Calculated properties

r2SCAN+rVV10 predicts that MnInGaS<sub>4</sub> (manganese indium gallium sulfide) (R3m, No. 160) (absolute temperature 300 K) has a median group velocity of heat-carrying phonons along the direction of lowest thermal conductivity of 1.4 km s⁻¹ and a median relaxation time τ of the heat carriers in the most thermally resistive direction of 52 ps. r2SCAN+rVV10 gives AuAsS (Pca2<sub>1</sub>, No. 29) (absolute temperature 600 K) a v<sub>median</sub> of heat carriers along the axis of largest κ of 2.0 km s⁻¹ and a median lifetime of phonons carrying heat along the best-conducting direction of 20 ps. r2SCAN+U predicts that BaMnO2Br (Cmcm) (at 600 K) has a median group velocity of heat-carrying phonons along the direction of lowest thermal conductivity of 1.3 km s⁻¹ and a median relaxation time τ of the heat carriers in the most thermally resistive direction of 5.5 ps. r2SCAN+rVV10 gives RbInTe<sub>2</sub> (rubidium indium telluride) (I4/mcm, No. 140) (absolute temperature 300 K) a median group velocity of heat-carrying phonons along the direction of lowest thermal conductivity of 0.91 km s⁻¹ and a median relaxation time τ of the heat carriers in the most thermally resistive direction of 14 ps. r2SCAN+U gives MgMnAsO<sub>6</sub> (P-31c, No. 163) (absolute temperature 300 K) a median group velocity of heat-carrying phonons along the direction of lowest thermal conductivity of 2.4 km s⁻¹ and a median relaxation time τ of the heat carriers in the most thermally resistive direction of 8.0 ps. r2SCAN+rVV10 predicts that CaCuVTe<sub>3</sub> (calcium copper vanadium telluride) (P2<sub>1</sub>/m, No. 11) (absolute temperature 300 K) has a median group velocity of heat-carrying phonons along the direction of lowest thermal conductivity of 1.5 km s⁻¹ and a median relaxation time τ of the heat carriers in the most thermally resistive direction of 16 ps. r2SCAN predicts that BaSrNF (R3m, No. 160) (absolute temperature 300 K) has a median group velocity of heat-carrying phonons along the direction of lowest thermal conductivity of 1.9 km s⁻¹ and a median relaxation time τ of the heat carriers in the most thermally resistive direction of 6.4 ps. r2SCAN gives K<sub>3</sub>Cu<sub>2</sub>O<sub>4</sub> (potassium copper oxide) (Cmcm, No. 63) (absolute temperature 600 K) a v<sub>median</sub> of heat carriers along the axis of largest κ of 2.1 km s⁻¹ and a median lifetime of phonons carrying heat along the best-conducting direction of 0.76 ps. r2SCAN+rVV10 gives InSnTe (R-3m) (at 300 K) a v<sub>median</sub> of heat carriers along the axis of largest κ of 1.2 km s⁻¹ and a median lifetime of phonons carrying heat along the best-conducting direction of 44 ps. r2SCAN+rVV10 predicts that orthorhombic WTe<sub>2</sub> (absolute temperature 300 K) has a v<sub>median</sub> of heat carriers along the axis of largest κ of 1.9 km s⁻¹ and a median lifetime of phonons carrying heat along the best-conducting direction of 21 ps. r2SCAN predicts that SrSiTeO<sub>6</sub> (P312, No. 149) (absolute temperature 300 K) has a median group velocity of heat-carrying phonons along the direction of lowest thermal conductivity of 2.1 km s⁻¹ and a median relaxation time τ of the heat carriers in the most thermally resistive direction of 13 ps. r2SCAN+rVV10 predicts that SiTe (Cmc2<sub>1</sub>, No. 36) (absolute temperature 300 K) has a v<sub>median</sub> of heat carriers along the axis of largest κ of 1.8 km s⁻¹ and a median lifetime of phonons carrying heat along the best-conducting direction of 11 ps. r2SCAN gives KCr<sub>3</sub>S<sub>5</sub> (potassium chromium sulfide) (C2/m, No. 12) (absolute temperature 600 K) a median group velocity of heat-carrying phonons along the direction of lowest thermal conductivity of 1.6 km s⁻¹ and a median relaxation time τ of the heat carriers in the most thermally resistive direction of 8.3 ps. r2SCAN+rVV10 gives ErCl<sub>3</sub> (erbium chloride) (C2/m, No. 12) (absolute temperature 300 K) a median group velocity of heat-carrying phonons along the direction of lowest thermal conductivity of 0.89 km s⁻¹ and a median relaxation time τ of the heat carriers in the most thermally resistive direction of 13 ps. r2SCAN+rVV10 predicts that Ba<sub>2</sub>OI<sub>2</sub> (Ibam, No. 72) (absolute temperature 600 K) has a median group velocity of heat-carrying phonons along the direction of lowest thermal conductivity of 1.1 km s⁻¹ and a median relaxation time τ of the heat carriers in the most thermally resistive direction of 3.4 ps. r2SCAN+U predicts that MnP2O8 (C2/c) (at 300 K) has a v<sub>median</sub> of heat carriers along the axis of largest κ of 3.1 km s⁻¹ and a median lifetime of phonons carrying heat along the best-conducting direction of 8.9 ps. r2SCAN predicts that CaIn2O4 (Pnma) (at 300 K) has a v<sub>median</sub> of heat carriers along the axis of largest κ of 2.3 km s⁻¹ and a median lifetime of phonons carrying heat along the best-conducting direction of 2.6 ps. r2SCAN+rVV10 gives Ba2HfTe2S2 (I4/mmm) (at 600 K) a v<sub>median</sub> of heat carriers along the axis of largest κ of 1.7 km s⁻¹ and a median lifetime of phonons carrying heat along the best-conducting direction of 4.7 ps. r2SCAN predicts that Sr<sub>2</sub>Cu(BO<sub>3</sub>)<sub>2</sub> (C2/m, No. 12) (absolute temperature 600 K) has a median group velocity of heat-carrying phonons along the direction of lowest thermal conductivity of 1.6 km s⁻¹ and a median relaxation time τ of the heat carriers in the most thermally resistive direction of 1.1 ps. r2SCAN+rVV10 predicts that MoSeS (P-6m2, No. 187) (absolute temperature 300 K) has a median group velocity of heat-carrying phonons along the direction of lowest thermal conductivity of 1.5 km s⁻¹ and a median relaxation time τ of the heat carriers in the most thermally resistive direction of 96 ps. r2SCAN+rVV10 gives BiAuO3 (Pnma) (at 300 K) a median group velocity of heat-carrying phonons along the direction of lowest thermal conductivity of 1.1 km s⁻¹ and a median relaxation time τ of the heat carriers in the most thermally resistive direction of 18 ps. r2SCAN+rVV10 predicts that BaBi<sub>2</sub>O<sub>4</sub> (barium bismuth oxide) (C2/m, No. 12) (absolute temperature 300 K) has a median group velocity of heat-carrying phonons along the direction of lowest thermal conductivity of 1.1 km s⁻¹ and a median relaxation time τ of the heat carriers in the most thermally resistive direction of 22 ps. r2SCAN+rVV10 gives MnSbSe<sub>4</sub> (P2/m, No. 10) (absolute temperature 600 K) a median group velocity of heat-carrying phonons along the direction of lowest thermal conductivity of 1.0 km s⁻¹ and a median relaxation time τ of the heat carriers in the most thermally resistive direction of 20 ps. r2SCAN predicts that SrRuOsO<sub>6</sub> (strontium ruthenium osmium oxide) (P312, No. 149) (absolute temperature 600 K) has a median group velocity of heat-carrying phonons along the direction of lowest thermal conductivity of 1.5 km s⁻¹ and a median relaxation time τ of the heat carriers in the most thermally resistive direction of 5.6 ps. r2SCAN+U gives LiVO2 (C2/m) (at 600 K) a v<sub>median</sub> of heat carriers along the axis of largest κ of 3.2 km s⁻¹ and a median lifetime of phonons carrying heat along the best-conducting direction of 0.92 ps. r2SCAN gives Ca<sub>2</sub>PtRhO<sub>6</sub> (calcium platinum rhodium oxide) (C2/m, No. 12) (absolute temperature 600 K) a v<sub>median</sub> of heat carriers along the axis of largest κ of 2.8 km s⁻¹ and a median lifetime of phonons carrying heat along the best-conducting direction of 3.9 ps. r2SCAN+rVV10 gives AlSe (aluminum selenide) (P-6m2, No. 187) (absolute temperature 600 K) a v<sub>median</sub> of heat carriers along the axis of largest κ of 2.1 km s⁻¹ and a median lifetime of phonons carrying heat along the best-conducting direction of 16 ps. r2SCAN predicts that Sn<sub>3</sub>O<sub>4</sub> (tin oxide) (Pbam, No. 55) (absolute temperature 600 K) has a v<sub>median</sub> of heat carriers along the axis of largest κ of 2.3 km s⁻¹ and a median lifetime of phonons carrying heat along the best-conducting direction of 4.2 ps. r2SCAN+rVV10 predicts that SnSe (tin selenide) (I4/m, No. 87) (absolute temperature 300 K) has a median group velocity of heat-carrying phonons along the direction of lowest thermal conductivity of 1.0 km s⁻¹ and a median relaxation time τ of the heat carriers in the most thermally resistive direction of 9.7 ps. r2SCAN+rVV10 predicts that PbFCl-type CaHBr (absolute temperature 300 K) has a v<sub>median</sub> of heat carriers along the axis of largest κ of 2.0 km s⁻¹ and a median lifetime of phonons carrying heat along the best-conducting direction of 6.6 ps. r2SCAN+rVV10 predicts that Ca<sub>2</sub>SnI<sub>6</sub> (calcium tin iodide) (P-31m, No. 162) (absolute temperature 300 K) has a v<sub>median</sub> of heat carriers along the axis of largest κ of 1.0 km s⁻¹ and a median lifetime of phonons carrying heat along the best-conducting direction of 10 ps. r2SCAN+rVV10 gives GaTe (R-3m) (at 600 K) a v<sub>median</sub> of heat carriers along the axis of largest κ of 1.5 km s⁻¹ and a median lifetime of phonons carrying heat along the best-conducting direction of 20 ps.